DFT results

[DD-r²SCAN] beta-Ga2O3 (C2/m), Zn on Ga's site, in its lowest form at each charge (remark: the supercell may bias an open shell's anisotropy; not checked against measurements): lowest principal elastic dipole moment at charge 0 (positive sign: defect expands the lattice) = 4.0 eV, second-largest principal component of the elastic dipole tensor for charge state 0 (positive if the defect expands the lattice) = 5.0 eV, maximum eigenvalue of the elastic dipole tensor Pij for q = 0 (positive = expansive) = 5.2 eV
[r²SCAN+SOC] D024 TiPt3 (P6_3/mmc), r²SCAN geometry: mean Fermi velocity vF = 2.52 ×10⁵ m/s